With r²SCAN with a full core hole, we obtain for an O atom (neighbours Ga at 1.85 Å (which has 4 O), Zn at 2.03 Å (4 O), Zn at 2.07 Å (4 O), Zn at 2.09 Å (4 O)) in amorphous InGaZnO4 (cooled at 3 K/ps) (defect-free, quenched sample 4, 1 eV broadening, energy scale calibrated to ZnO's measured peak) (remark: such values missed their lab check; a learned potential made the glass) a X-ray absorption onset E_onset at the O K edge (0.25 Mb criterion) of 532.60 eV, a spectral centroid Ec of the oxygen K-edge absorption in the range 528 to 548 eV of 538.41 eV, a photon energy of the 1st of 2 absorption maxima at the oxygen K edge of 534.9 eV and a position of the 2nd of 2 oxygen K-edge absorption peaks of 538.6 eV.